{"formula": "RuAl (ruthenium aluminide)", "sg": "Pm-3m, no. 221", "case": "in uniaxial strain normal to (111), lateral lattice held", "xc": "DFT-r2SCAN", "small-strain longitudinal modulus [GPa]": 400}
{"formula": "Ru (ruthenium)", "sg": "P6_3/mmc, no. 194", "case": "in uniaxial strain normal to (10-10), lateral lattice held", "xc": "DFT-r2SCAN", "small-strain longitudinal modulus [GPa]": 603}
{"formula": "Mo (molybdenum)", "sg": "Im-3m, no. 229", "case": "in uniaxial strain normal to (111), lateral lattice held", "xc": "DFT-r2SCAN", "small-strain longitudinal modulus [GPa]": 405}
{"formula": "TiSi2 (titanium disilicide)", "sg": "Fddd, no. 70", "case": "C54 structure, axes b < a < c, in uniaxial strain normal to (100), lateral lattice held", "xc": "DFT-r2SCAN", "small-strain longitudinal modulus [GPa]": 328}
{"formula": "TaN (tantalum nitride)", "sg": "P-6m2, no. 187", "case": "WC-type structure, in uniaxial strain normal to (0001), lateral lattice held", "xc": "DFT-r2SCAN", "small-strain longitudinal modulus [GPa]": 864}
{"formula": "Ta", "sg": "Im-3m", "case": "in uniaxial strain normal to (110), lateral lattice held", "xc": "DFT-r2SCAN", "small-strain longitudinal modulus [GPa]": 295}
{"formula": "Rh (rhodium metal)", "sg": "Fm-3m, no. 225", "case": "in uniaxial strain normal to (111), lateral lattice held", "xc": "DFT-r2SCAN", "small-strain longitudinal modulus [GPa]": 545}